First-principles data

Formula	Symmetry	Theory	Result
Cu2AlGaO4	P312	PBE+D3	conduction-band effective mass 0.56 m₀
Ga2AlPAs2	I-4m2	r²SCAN+D3(BJ)	cell volume per atom 22 Å3/atom
TaW2Mo2	Cm	PBEsol	cell volume per atom 16 Å3/atom
In2GaAl2P5	Cm	PBEsol	cell volume per atom 22 Å3/atom